Computed values

Mn$_{3}$VS$_{4}$ in R$\bar{3}$m, no. 166; HSE06; theoretical direct gap E$_{g}$^dir 2.26 eV
KAl$_{5}$Sb$_{4}$Te$_{2}$ in I$\bar{4}$m2, no. 119; r2SCAN+rVV10; elastic shear modulus 21 GPa; Young's modulus 53 GPa
BiSbO$_{4}$ (bismuth antimonate) in P2/c, no. 13; r²SCAN; elastic shear modulus 61 GPa; Young's modulus 159 GPa
NaPtIn$_{2}$ in Fm$\bar{3}$m, no. 225; r2SCAN+rVV10; average volume per atom 18.8 Å³/atom
Cs$_{4}$LiAg$_{3}$Te$_{2}$S$_{2}$ in P2, no. 3; r2SCAN with spin-orbit coupling; CBM spin splitting (r2SCAN) 0.000 meV; r2SCAN k-linear spin-splitting coefficient at the CBM 0.05 eV Å; Rashba-like share of the spin pattern at the bottom of the conduction band (r2SCAN meta-GGA) 0.00 %; valley splitting at the valence band maximum (r2SCAN) 0.000 meV
Fe4Ni3Pt2 in I4/mmm; r²SCAN; elastic shear modulus 77 GPa; Young's modulus 206 GPa
AlSi$_{6}$C$_{7}$H in P$\bar{3}$m1, no. 164; HSE06; theoretical direct gap E$_{g}$^dir 3.71 eV
Ca2BeZn3P4 in P-3m1; r²SCAN; average volume per atom 18.3 Å³/atom
KGaTe$_{2}$ in I4/mcm, no. 140; HSE06; theoretical direct gap E$_{g}$^dir 1.64 eV
Sc$_{2}$NiGe$_{6}$ (221) in C2/m, no. 12, non-spin-polarized; r2SCAN+rVV10; WF 4.38 eV
BaMgGa in P4/nmm, no. 129; r²SCAN; average volume per atom 30.6 Å³/atom
Cs$_{3}$NaCd$_{4}$Te$_{6}$ in F222, no. 22; HSE06; theoretical E$_{g}$ 2.36 eV
LiLa$_{6}$Al$_{3}$Se$_{14}$ in P3, no. 143; r²SCAN; average volume per atom 26.0 Å³/atom
CsNdS$_{2}$ in R$\bar{3}$m, no. 166; the study of doping limits (r2SCAN+rVV10, against HSE06's band edges); p-type Fermi-level pinning energy above the valence-band maximum 0.03 eV; n-type doping limit below the CBM -0.92 eV; higher of the two doping limits, each measured into the gap from its band edge 0.03 eV
PrAlO3 in Pbcm, (111) surface; r²SCAN; specific surface energy 0.76 J/m^2
LaYI$_{2}$Cl$_{4}$ in R32, no. 155; an estimate of Ce³⁺'s light (r2SCAN+U ΔSCF and a learned potential's force constants, scaled to measurement); predicted energy of the 5d–4f luminescence of Ce³⁺ 3.08 eV
Li$_{2}$Mo$_{2}$O$_{7}$ (lithium dimolybdate) in Cmc2$_{1}$, no. 36; r2SCAN+rVV10; elastic shear modulus 36 GPa; Young's modulus 88 GPa
Ca$_{7}$MgCd$_{2}$O$_{10}$ in Cm, no. 8; r²SCAN; ρ$_{calc}$ 4.34 g cm⁻³; decomposition energy ΔE$_{d}$ (compound minus competing phases) 32 meV per atom; cohesive energy (E$_{coh}$) 5.12 eV per atom
Cs$_{2}$Zn$_{3}$S$_{4}$ in Ibam, no. 72; HSE06; theoretical E$_{g}$ 3.99 eV
LiCa$_{2}$CeSeS$_{3}$ in Pnma, no. 62; r²SCAN; average volume per atom 22.9 Å³/atom
Ag5Sb in Pmmn; r²SCAN; magnetic moment 0.00 μ_B/atom
Zr6CuAu2 in P-62m, (11-20) surface; r²SCAN; specific surface energy 1.59 J/m^2
CaSc4O6 in C2/m; RPBE; DFT-RPBE adsorption energy E$_{ads}$ of N -2.74 eV
K$_{2}$NaInSb$_{2}$ in Ibam, no. 72; r2SCAN+rVV10; magnetic moment 0.00 μ_B/atom